First-principles data

smithite AgAsS₂ by r2SCAN => electron density of states mass 3.1 m_e, effective density of conduction states at 300 K 1.4e+20 per cm³, distance to the next conduction band 0.00 eV, hole mass 2.3 m_e, hole density of states mass 2.8 m_e, effective density of valence states at 300 K 1.2e+20 per cm³
C₆H₆N₄S₄ (space group C2/c) by r2SCAN+rVV10 => computed band gap 3.48 eV
Ba₂Ta₃WO₁₂ (space group R-3m) by r2SCAN+U => formation energy -3.06 eV per atom
Rb₅H₄At (space group C2/m) by r2SCAN+rVV10 shifted to the HSE06 gap => onset of direct absorption at 1 per μm 4.11 eV, computed onset above band gap 0.20 eV, onset of direct absorption at 10 per μm 4.32 eV, direct absorption at 589 nm 0.00 per μm, efficiency of an ideal solar cell 0.5 μm thick by direct absorption 0.0 %
Sc(SeO₃)Br (space group Pnma) by r2SCAN shifted to the HSE06 gap => refractive index at 589 nm (along a) 1.97, refractive index at 589 nm (along b) 2.03, refractive index at 589 nm (along c) 2.07
Ni₈Ge₂As (space group Immm) by r2SCAN => formation energy -0.18 eV per atom
Sr₈Ag₃Au₂ (space group Cmmm) by r2SCAN => formation energy -0.33 eV per atom
RbGa(NH₂)₄ (space group P4/n) by r2SCAN+rVV10 => mean electron effective mass 0.41 electron masses
Sr₃TeO₆ (strontium orthotellurate) (space group R-3) by r2SCAN shifted to the HSE06 gap => onset of direct absorption at 1 per μm 5.17 eV, computed onset above band gap 0.62 eV, onset of direct absorption at 10 per μm 5.73 eV, direct absorption at 589 nm 0.00 per μm, efficiency of an ideal solar cell 0.5 μm thick by direct absorption 0.0 %
Hf4Cu2Zn5 (space group P2/m) by r2SCAN => nearest neighbours (Cu–Cu) 2.46 Å, nearest neighbours (Cu–Zn) 2.54 Å, nearest neighbours (Zn–Zn) 2.56 Å, nearest neighbours (Hf–Cu) 2.68 Å
K₂TcN₃ (space group Cmcm) by r2SCAN => electron density of states mass 1.5 m_e, effective density of conduction states at 300 K 4.5e+19 per cm³, distance to the next conduction band 1.80 eV, hole mass 8.9 m_e, hole density of states mass 13 m_e, effective density of valence states at 300 K 1.1e+21 per cm³
YZrRu (space group P-62m) by r2SCAN => interband ε2 (3 eV) 20, interband ε2 (5 eV) 7.2